Calculated properties

Task: estimate the HSE06 result for the (1 1 0) AgLa$_2$Sr surface (P4mm) (d$_{slab}$ = 8.0 Å).
Answer: vacuum work function 2.66 eV

Q: What does PBEsol give for the (1 0 0) Cu$_2$La$_2$O$_5$ surface (Pbam) (d$_{slab}$ = 5.4 Å)?
A: The vacuum work function is 3.94 eV.

Task: estimate the r2SCAN result for the (0 0 1) PdScY surface (Pnma) (d$_{slab}$ = 4.2 Å).
Answer: vacuum work function 2.56 eV

Task: estimate the AM05 result for a thin (110)-oriented layer of Zn$_2$CuRu (approximately 8 Å thick).
Answer: vacuum work function 4.36 eV

Q: What does PBEsol give for the (11$\bar{2}$0) GaCuMn surface (P$\bar{6}$m2) (d$_{slab}$ = 4.1 Å)?
A: The vacuum work function is 4.63 eV.

Task: estimate the LDA result for the (0 1 0) AgCaGe$_2$ surface (P2$_1$/m) (d$_{slab}$ = 6.4 Å).
Answer: vacuum work function 3.84 eV

Task: estimate the LDA result for the (110) surface of TiNb2Mo (F-43m) (4.5 Å film).
Answer: vacuum work function 4.17 eV

Q: What does PBEsol give for the (1 0 1) ZnSr$_4$ surface (I4/m) (d$_{slab}$ = 3.7 Å)?
A: The vacuum work function is 2.64 eV.

Q: What does r2SCAN give for the (100) surface of Y2Al3Si2 (C2/m) (9.9 Å film)?
A: The vacuum work function is 3.67 eV.

Task: estimate the PBEsol result for the (10-10) surface of Mo2CrRuN4 (P-3m1) (9.7 Å film) (remark: doubtful).
Answer: vacuum work function 4.85 eV

Task: estimate the HSE06 result for the (10-11) surface of FeRh4Si2 (R-3m) (10.4 Å film).
Answer: vacuum work function 4.40 eV

Task: estimate the r2SCAN result for the (10$\bar{1}$0) CoRuTa surface (P6$_3$/mmc) (d$_{slab}$ = 7.3 Å).
Answer: vacuum work function 3.99 eV

Q: What does LDA give for the (100) surface of Ta4Pt (I4/m) (10.6 Å film)?
A: The vacuum work function is 4.08 eV.

Q: What does LDA give for the (100) surface of Ir4Ni5 (I4/mmm) (7.8 Å film)?
A: The vacuum work function is 4.46 eV.

Task: estimate the PBEsol result for a thin (001)-oriented layer of In$_2$Ag$_6$Au$_3$ (approximately 10 Å thick, indexed in the ordered unit cell, with Bi on the outermost Ag sites) (remark: doubtful).
Answer: vacuum work function 3.87 eV

Task: estimate the r2SCAN+SOC result for the (11-20) surface of Ti4C3Bi (R-3m) (6.3 Å film).
Answer: vacuum work function 3.60 eV

Task: estimate the r2SCAN result for a thin (11$\bar{2}$0)-oriented layer of GaVO$_2$ (thickness t ≈ 8 Å (ordered-cell indices)).
Answer: vacuum work function 3.93 eV

Task: estimate the PBEsol result for the (001) surface of Pt4AuSn (P21/m) (20.8 Å film).
Answer: vacuum work function 5.13 eV

Q: What does HSE06 give for the (1 0 0) WNbTaSi$_6$ surface (Fmm2) (d$_{slab}$ = 4.6 Å)?
A: The vacuum work function is 4.33 eV.

Task: estimate the PBEsol result for the (10$\bar{1}$0) Pt$_6$FeV$_2$ surface (P$\bar{6}$2m) (d$_{slab}$ = 19.1 Å) (remark: not the ground state; doubtful: the cells may be in different spin or electronic states, so their differences needn't come from the stated change).
Answer: vacuum work function 5.19 eV

Task: estimate the SG4 result for the (0 0 1) Al$_5$Ru$_6$Nb surface (Immm) (d$_{slab}$ = 6.4 Å).
Answer: vacuum work function 4.62 eV

Task: estimate the OFR2 result for the (1 0 0) In$_3$Ag$_8$ surface (C2/m) (d$_{slab}$ = 13.5 Å).
Answer: vacuum work function 4.08 eV

Q: What does SCAN+rVV10 give for the (11$\bar{2}$0) In$_3$Ag surface (P$\bar{6}$m2) (d$_{slab}$ = 6.5 Å) (remark: doubtful: the cells may differ in a second way, such as a distortion that only some of them made, so their differences needn't come from the stated change)?
A: The vacuum work function is 4.20 eV.

Task: estimate the PBEsol result for the (010) surface of SrLaO4 (Cm) (4.1 Å film).
Answer: vacuum work function 4.37 eV